{"compound": "Y₂Sn₃Sb", "space_group": "I4₁/amd", "system": "neutral yttrium on the tin site (Y_Sn) (12-fold site), 24-atom cell", "method": "HSE06", "near-Fermi-level density of states (DOS, window half-width ≈ 0.4 eV) [states/eV per atom]": 0.372}
{"compound": "Ti₃Sb(111) slab", "space_group": "Pm3̄m", "system": "4.7 Å film", "method": "PBEsol", "work function Φ [eV]": 4.2}
{"compound": "WMnPd₁₄", "space_group": "P4/mmm", "system": "neutral palladium-site vacancy (V_Pd) (site 3 of 5), 32-atom cell", "method": "HISS", "maximum local spin moment [Bohr magnetons]": 4.549}
{"compound": "W₃ReSe₄Te₄", "space_group": "Imm2", "method": "HSE06+D3(BJ)", "near-Fermi-level density of states (DOS, window half-width ≈ 0.4 eV) [states/eV per atom]": 0.158}